formula  symmetry  method  result
NaAg2GeF8  P2/m  HSE06 hybrid DFT  max abs(m) in Ag atomic spheres 0.31 μB; max abs(m) in F atomic spheres 0.16 μB
Li4PtIrO6  C2  HSE06 hybrid DFT  max abs(m) in Ir atomic spheres 0.51 μB